Calculated properties

DFT-LDA gives trigonal Hg2H in No. 164 (lattice parameters set to Ag2H values) a mean density of states in a window of roughly ±0.2 eV centred on E_F of 0.278 states/eV per atom and an avg. Fermi velocity v_F of 12.03 10⁵ m/s.
r2SCAN meta-GGA predicts that orthorhombic TiW2 in No. 69 has a mean density of states in a window of roughly ±0.2 eV centred on E_F of 0.920 states/eV per atom and an avg. Fermi velocity v_F of 4.680 10⁵ m/s.
PBE+D2 predicts that FeRu in P4/mmm (-1% uniaxial strain along [100]) (remark: doubtful) has a mean density of states in a window of roughly ±0.2 eV centred on E_F of 1.339 states/eV per atom, an avg. Fermi velocity v_F of 4.467 10⁵ m/s, an energy difference ΔE with respect to the unstrained lattice of 1.906 meV/atom and a σ_uniaxial (tensile > 0) of -5.331 GPa.
optB88-vdW predicts that orthorhombic Ti3Mn3InSb in No. 38 ((001) biaxial strain, ε = +1.6%) (remark: doubtful) has a mean density of states in a window of roughly ±0.2 eV centred on E_F of 0.859 states/eV per atom, a spin polarization ratio near the Fermi energy of -17.33 % and a largest single-site spin moment (m_max) of 2.473 μB.
DFT (PBEsol) predicts that orthorhombic RhCu in No. 65 (P = 6 GPa) has a mean density of states in a window of roughly ±0.2 eV centred on E_F of 1.229 states/eV per atom and an avg. Fermi velocity v_F of 3.541 10⁵ m/s.
DFT (PBEsol) predicts that tetragonal PtNiSi2 in No. 99 (uniaxial strain ∥ [100]: +3%, transverse dimensions constant) has a mean density of states in a window of roughly ±0.2 eV centred on E_F of 0.276 states/eV per atom, an avg. Fermi velocity v_F of 5.507 10⁵ m/s, an energy difference ΔE with respect to the unstrained lattice of 7.633 meV/atom and a σ_uniaxial (tensile > 0) of 6.200 GPa.
DFT (PBE) predicts that monoclinic TiW3 in No. 10 has a mean density of states in a window of roughly ±0.2 eV centred on E_F of 0.919 states/eV per atom and an avg. Fermi velocity v_F of 3.943 10⁵ m/s.
DFT (PBE) gives tetragonal WAl3 in No. 139 a mean density of states in a window of roughly ±0.2 eV centred on E_F of 0.663 states/eV per atom and an avg. Fermi velocity v_F of 3.818 10⁵ m/s.
DFT (PBE) gives trigonal HfSn2Se6 in No. 164 (lattice parameters set to HfPt2Se6 values) a mean density of states in a window of roughly ±0.2 eV centred on E_F of 0.081 states/eV per atom.
Experiment gives PdFe (CuAuI type, P4/mmm) an ordered moment of 2.85 μB (for Fe). DFT-LDA gives PdFe in R-3m a mean density of states in a window of roughly ±0.2 eV centred on E_F of 0.836 states/eV per atom, an avg. Fermi velocity v_F of 3.955 10⁵ m/s, a spin polarization ratio near the Fermi energy of -67.35 % and a largest single-site spin moment (m_max) of 2.815 μB.
rev-vdW-DF2 gives orthorhombic TiNb in No. 65 a mean density of states in a window of roughly ±0.2 eV centred on E_F of 1.619 states/eV per atom and an avg. Fermi velocity v_F of 3.883 10⁵ m/s.
DFT (PBEsol) predicts that orthorhombic NbTaZr2Si4 in No. 47 has a mean density of states in a window of roughly ±0.2 eV centred on E_F of 0.449 states/eV per atom.
r2SCAN meta-GGA predicts that Mo3NbN4 in Pm-3m (remark: doubtful) has a mean density of states in a window of roughly ±0.2 eV centred on E_F of 0.554 states/eV per atom.
DFT (PBEsol) gives PbSi5 in P3m1 (-2.4% uniaxial strain along [0001]) a mean density of states in a window of roughly ±0.2 eV centred on E_F of 0.145 states/eV per atom, an energy difference ΔE with respect to the unstrained lattice of 5.613 meV/atom and a σ_uniaxial (tensile > 0) of -3.312 GPa.
DFT (PBE) gives Sn2AsBr in Amm2 (at 2 GPa) (remark: doubtful) a mean density of states in a window of roughly ±0.2 eV centred on E_F of 0.144 states/eV per atom.
DFT-LDA predicts that TiS2 in P63/mmc (remark: doubtful) has a mean density of states in a window of roughly ±0.2 eV centred on E_F of 0.344 states/eV per atom.